[DFT-r2SCAN] YAu [Pnma]: σ_abs/V for a small spherical nanoparticle in water at λ = 400–700 nm = 27 μm²/μm³, σ_abs/V for a small spherical nanoparticle in water at λ = 700–1350 nm = 6.3 μm²/μm³
[r2SCAN shifted to the HSE06 gap] dellaite (Ca₆Si₃O₁₁(OH)₂): photon energy at which the direct absorption coefficient reaches 1 μm⁻¹ = 6.69 eV, theoretical E_onset − Eg = 0.35 eV, photon energy at which the direct absorption coefficient reaches 10 μm⁻¹ = 7.53 eV, direct optical absorption coefficient α at λ = 589 nm = 0.00 per μm, maximum theoretical PV efficiency for a 0.5-micrometer-thick absorber (direct absorption only) = 0.0 %
[DFT-r2SCAN] ordered Hf₀.₇₅Zr₀.₂₅ [Imm2]: volume = 22.6 Å³ per atom
[r2SCAN+rVV10] C2H16N2Na4O16P4Zn [P-1]: nitrogen electric field gradient (Vzz) = 3.58 ×10²¹ V/m², EFG asymmetry parameter η at the N site = 0.29, N quadrupolar coupling constant CQ (absolute value) = 1.77 MHz, highest pure quadrupole resonance frequency of nitrogen = 1.46 MHz
[DFT-r2SCAN] RuZn8 [I4/mmm]: volume = 13.8 Å³ per atom
[DFT-r2SCAN] ZnCm₂TiO₆ [P2₁/c]: average QTAIM atomic volume of Zn = 8.4 Å^3, average Bader volume of Cm = 16.3 Å^3, average QTAIM atomic volume of Ti = 6.7 Å^3, average QTAIM atomic volume of O = 12.0 Å^3
[r2SCAN+rVV10] C₁₈H₁₀Cd₂N₄O₁₂ [C2/m]: average partial charge on cadmium by Bader partitioning = 1.40 e, average partial charge on carbon by Bader partitioning = 0.75 e, average partial charge on oxygen by Bader partitioning = -1.21 e, average partial charge on nitrogen by Bader partitioning = -1.29 e, average partial charge on hydrogen by Bader partitioning = 0.34 e
[DFT-r2SCAN] Cs2Au3H6 [C2/m]: Im ε_inter at ħω = 3 eV = 2.8, Im ε_inter at ħω = 5 eV = 2.9
[DFT-r2SCAN] Ga₂Al [Cmmm]: bare plasma frequency ωpl = 11.51 eV, root-mean-square Fermi velocity = 15.4 ×10⁵ m/s, product of resistivity and mean free path = 6.01 ×10⁻¹⁶ Ω m², ħω_p,min = 11.32 eV, ħω_p (max) = 11.68 eV, resistivity–mean free path product along the best axis = 5.85 ×10⁻¹⁶ Ω m²
[r2SCAN+rVV10 shifted to the HSE06 gap] CsC₄O₃SF₉ [P2₁]: photon energy at which the direct absorption coefficient reaches 1 μm⁻¹ = 7.83 eV, theoretical E_onset − Eg = 0.25 eV, photon energy at which the direct absorption coefficient reaches 10 μm⁻¹ = 8.21 eV, direct optical absorption coefficient α at λ = 589 nm = 0.00 per μm, maximum theoretical PV efficiency for a 0.5-micrometer-thick absorber (direct absorption only) = 0.0 %
[DFT-r2SCAN] Pd₆AgAu₅ [Cmmm]: reflectivity for light of wavelength 450 nm = 52 %, reflectivity for light of wavelength 550 nm = 60 %, reflectivity for light of wavelength 633 nm = 65 %, reflectivity for light of wavelength 650 nm = 65 %
[DFT-r2SCAN] Ba2Ag2SeSF2 [P4mm]: bulk modulus B0 = 55 GPa
[DFT-r2SCAN] Pd₃Pt₂Ag₃ [Immm]: real part of the dielectric constant at a wavelength of 633 nm = -11, Im(ε) at 633 nm = 18
[r2SCAN+U] Cs₃CrO₄ [C2]: μ_0M_s = 0.062 T
[DFT-r2SCAN] Y₃Ni₂Ga₄ [C2/m]: ρλ product along the least favorable axis = 32.8 ×10⁻¹⁶ Ω m²
[r2SCAN+rVV10] Ba₂CdS₃ [Pnma]: VB1–VB2 splitting = 0.00 eV
[r2SCAN+rVV10] BeC₄O₄·4H₂O [Cmcm]: a-axis electron effective mass = 0.97 m_e, electron effective mass me* along the b direction = 1.5 m_e
[DFT-r2SCAN] Gd₃LuV₄O₁₆ [C222]: average partial charge on gadolinium by Bader partitioning = 2.25 e, average partial charge on lutetium by Bader partitioning = 2.30 e, average partial charge on vanadium by Bader partitioning = 2.27 e, average partial charge on oxygen by Bader partitioning = -1.13 e
[DFT-r2SCAN] Y₆In₂ON [Fm3̄m]: CIE L* = 79, CIE a* = 5, color parameter b* = 1, C* = 5
[DFT-r2SCAN] Rb2Pb2O3 [I213]: volume = 24.1 Å³ per atom
[DFT-r2SCAN] Mn₂Pd₄AlSn [R3̄m]: normalized volume derivative of the magnetic moment, (V/M)(dM/dV) = 0.26, bulk modulus B = 146 GPa
[DFT-r2SCAN] RhPd2Al3 [P4/mmm]: Im ε_inter at ħω = 0.5 eV = 44, Im ε_inter at ħω = 0.75 eV = 47, Im ε_inter at ħω = 1 eV = 26, Im ε_inter at ħω = 1.25 eV = 11, Im ε_inter at ħω = 1.5 eV = 6.7, Im ε_inter at ħω = 2 eV = 5.5
[DFT-r2SCAN] Cu₃Au₈Al₂ [Cmmm]: ρλ product along the least favorable axis = 11.5 ×10⁻¹⁶ Ω m²
[DFT-r2SCAN] AgAsO₄ [C2/c]: rigidity modulus = 17.4 GPa, Young modulus = 43.2 GPa, Poisson's ratio = 0.25, crystallographic density Dx = 4.56 g/cm^3, bulk modulus B = 24.2 GPa, universal anisotropy index A^U = 4.7
[DFT-r2SCAN] LaCu2Sn2 [C2/m]: Cu quadrupolar coupling constant CQ (absolute value) = 5.08 MHz, highest pure quadrupole resonance frequency of copper = 2.78 MHz, tin electric field gradient (Vzz) = 17.3 ×10²¹ V/m², EFG asymmetry parameter η at the Sn site = 0.66
[DFT-HSE06] Pb₂Mn₃O₈ [C2/m]: theoretical band gap = 2.08 eV
[DFT-r2SCAN] SrMg₃Ga [P2₁/m]: σ_abs/V for a small spherical nanoparticle in water at λ = 400–700 nm = 14 μm²/μm³, σ_abs/V for a small spherical nanoparticle in water at λ = 700–1350 nm = 5.8 μm²/μm³
[DFT-r2SCAN] WMn₂B₄ [Immm]: unscreened intraband plasma energy = 4.67 eV, unscreened plasma energy (minimum over polarisation directions) = 4.20 eV, solar absorptance at zero transmittance = 42 %, luminous transmittance T_lum for a 10 nm thin film = 22 %, energy width ΔE of the hyperbolic window = 0.00 eV, ⟨ε2^inter⟩ (800–2500 nm) = 36
[DFT-r2SCAN] Zr₄NiGe [I422]: volume = 19.3 Å³ per atom
[DFT-r2SCAN] Sr4Tl2N [I41/amd]: average QTAIM atomic volume of Sr = 21.9 Å^3, average QTAIM atomic volume of Tl = 50.5 Å^3, average QTAIM atomic volume of N = 21.2 Å^3
[DFT-r2SCAN] Sr₂Ca₃Si₇ [P6̄2m]: CIE L* = 67, CIE a* = 0.00, color parameter b* = -7, C* = 7
[DFT-r2SCAN] DyRh₃B₂ [P6/mmm]: volume = 13.0 Å³ per atom